Calculated properties

Crystal; Symmetry; Functional; Result
CaRhSi; P4/nmm, No. 129; hybrid DFT (HSE06); lowest ω_opt(Γ) (< 0 if imaginary) 162.8 cm⁻¹
Au5In; P-62m; PET-MAD-S 1.6 (machine-learned potential); lowest ω_opt(Γ) (< 0 if imaginary) 43.22 cm⁻¹
La2PtSi3; Imm2, No. 44; PET-OMAD-S (machine-learned potential); lowest ω_opt(Γ) (< 0 if imaginary) 84.80 cm⁻¹
YZrLi2; Fm-3m, No. 225; rev-vdW-DF2; lowest ω_opt(Γ) (< 0 if imaginary) 148.2 cm⁻¹
CaZrP2O8; P-3m1; DFT (PBEsol); "lowest ω_opt(Γ) (< 0 if imaginary) -107.5 cm⁻¹; mean electronic dielectric constant ε_∞ 3.334; mean long-wavelength refractive index 1.826; birefringence (n_e − n_o) 0.001"
CaCoPtO6; P312, No. 149; PET-OMat-S (machine-learned potential); lowest ω_opt(Γ) (< 0 if imaginary) 171.8 cm⁻¹
SrCaHf2N4; P4mm, No. 99; r²SCAN+D3(BJ)-ATM; "lowest ω_opt(Γ) (< 0 if imaginary) -55.59 cm⁻¹; mean electronic dielectric constant ε_∞ 6.013; mean long-wavelength refractive index 2.452"
CaMgPd2Si2; P-3m1, No. 164; PET-OMAD-S (machine-learned potential); lowest ω_opt(Γ) (< 0 if imaginary) 99.73 cm⁻¹